Calculated properties

cluster of 4 rhodium atoms on the otherwise adsorbate-free (110) face of rutile TiO₂, minimum-energy piled-up or vertical arrangement by r2SCAN+rVV10 (remark: depends on the slab's thickness) => shortest Rh-Rh distance within the cluster 2.44 Å, shortest distance to a surface O atom 2.06 Å, net Bader charge on the cluster 0.60 e, net Hirshfeld spin moment on the cluster 2.0 μB, adhesion energy against the free cluster frozen in this shape (positive if bound) 5.31 eV
Rh_4 cluster on α-cristobalite SiO₂(101) (2.4 OSiMe3/nm², 2.4 OH/nm²), minimum-energy piled-up or vertical arrangement by r2SCAN+rVV10 (remark: may include a change of the surface itself; an atom lies within the surface) => shortest Rh-Rh distance within the cluster 2.41 Å, shortest distance to a surface H atom 1.90 Å, net Bader charge on the cluster 0.13 e, net Hirshfeld spin moment on the cluster 0.0 μB, adhesion energy against the free cluster frozen in this shape (positive if bound) 2.57 eV
Rh_6 cluster on the clean Ta-terminated θ-TaN(0001) surface, most stable isomer lying flat on the surface by DFT-PBEsol => shortest Rh-Rh distance within the cluster 2.78 Å, shortest distance to a surface Ta atom 2.51 Å, net Bader charge on the cluster -3.92 e, net Hirshfeld spin moment on the cluster 0.0 μB, adhesion energy against the free cluster frozen in this shape (positive if bound) 29.61 eV
adsorbed Rh cluster of 2 atoms on fluorinated alpha-Al₂O₃ (0001) having 15.3 F/nm² in bridging positions, minimum-energy piled-up or vertical arrangement by r2SCAN+rVV10 => shortest Rh-Rh distance within the cluster 2.20 Å, shortest distance to a surface F atom 2.75 Å, net Bader charge on the cluster 0.05 e, net Hirshfeld spin moment on the cluster 3.9 μB, adhesion energy against the free cluster frozen in this shape (positive if bound) 0.38 eV
Rh4/Mo(110), most stable isomer lying flat on the surface by r2SCAN+rVV10 => shortest Rh-Rh distance within the cluster 2.76 Å, shortest distance to a surface Mo atom 2.42 Å, net Bader charge on the cluster -2.40 e, net Hirshfeld spin moment on the cluster 0.0 μB, adhesion energy against the free cluster frozen in this shape (positive if bound) 20.08 eV
clean RuO₂(110) surface with an adsorbed Rh_4 cluster, minimum-energy piled-up or vertical arrangement by DFT-PBEsol (remark: the slab's magnetism may be an artefact) => shortest Rh-Rh distance within the cluster 2.42 Å, shortest distance to a surface O atom 1.94 Å, net Bader charge on the cluster 1.04 e, net Hirshfeld spin moment on the cluster 0.1 μB, adhesion energy against the free cluster frozen in this shape (positive if bound) 7.35 eV
a 3-atom Rh cluster on Cu(100), lowest flat-lying form by r2SCAN+rVV10 => shortest Rh-Rh distance within the cluster 2.44 Å, shortest distance to a surface Cu atom 2.46 Å, net Bader charge on the cluster -0.64 e, net Hirshfeld spin moment on the cluster 2.1 μB, adhesion energy against the free cluster frozen in this shape (positive if bound) 9.76 eV
a 4-atom Rh cluster on bare GaN(10-10), lowest heaped or upright form by r2SCAN+rVV10 => shortest Rh-Rh distance within the cluster 2.39 Å, shortest distance to a surface N atom 2.12 Å, net Bader charge on the cluster 0.21 e, net Hirshfeld spin moment on the cluster 3.9 μB, adhesion energy against the free cluster frozen in this shape (positive if bound) 6.85 eV
Rh3/Ir(111), minimum-energy piled-up or vertical arrangement by r2SCAN+rVV10 => shortest Rh-Rh distance within the cluster 2.31 Å, shortest distance to a surface Ir atom 2.46 Å, net Bader charge on the cluster 0.17 e, net Hirshfeld spin moment on the cluster 1.3 μB, adhesion energy against the free cluster frozen in this shape (positive if bound) 8.00 eV
Rh_6 on Ru(0001)-(2×2)-O (0.25 ML, hcp sites), minimum-energy piled-up or vertical arrangement by r2SCAN+rVV10 (remark: the slab's magnetism may be an artefact) => shortest Rh-Rh distance within the cluster 2.45 Å, shortest distance to a surface O atom 2.03 Å, net Bader charge on the cluster 0.33 e, net Hirshfeld spin moment on the cluster 4.4 μB, adhesion energy against the free cluster frozen in this shape (positive if bound) 12.41 eV
Rh6/Ti(0001), most stable isomer lying flat on the surface by DFT-PBEsol (remark: the program warned about an electronic state; the slab's magnetism may be an artefact) => shortest Rh-Rh distance within the cluster 2.75 Å, shortest distance to a surface Ti atom 2.36 Å, net Hirshfeld spin moment on the cluster 0.0 μB, adhesion energy against the free cluster frozen in this shape (positive if bound) 33.62 eV
clean TaC(100) surface with an adsorbed Rh_5 cluster, most stable isomer lying flat on the surface by r2SCAN+rVV10 => shortest Rh-Rh distance within the cluster 2.69 Å, shortest distance to a surface C atom 1.90 Å, net Bader charge on the cluster -1.71 e, net Hirshfeld spin moment on the cluster 0.0 μB, adhesion energy against the free cluster frozen in this shape (positive if bound) 17.94 eV